Computed values

Within r2SCAN+rVV10 + harmonic transition-state theory on rescaled r2SCAN geometries and vibrations, He_i migration in tungsten disilicide (#139) (along the fastest diffusion direction, in the (001) plane) (remark: not checked against measurements; most of the impurity would be trapped at vacancies, so a measured diffusivity would be lower) is found to have a base-10 logarithm of the diffusivity D (m²/s) at 100 °C of -13.4, a base-10 logarithm of the diffusivity D (m²/s) at 400 °C of -10.0, a base-10 logarithm of the diffusivity D (m²/s) at 800 °C of -8.5, an Arrhenius activation energy Ea of diffusion at 400 °C of 0.56 eV and a base-10 logarithm of the Arrhenius prefactor for diffusion in m²/s at 400 °C of -5.8.
Within TASK, a vacant arsenic site near the boundary between the Al2O3 overlayer and gallium-terminated GaAs(001) (GaAs side, 1.7 Å from interface 1, i.e. the upper (001) face of GaAs with cation termination meeting Al2O3) (remark: one site in one model; one charge is only metastable; the defect moves or rebonds away from this site; includes a wider rearrangement of the stack; a lower state of another sort isn't counted; the same calculation in HSE06 missed its lab check) is found to have a (+2/+1) charge transition level above the VBM of GaAs of -0.29 eV.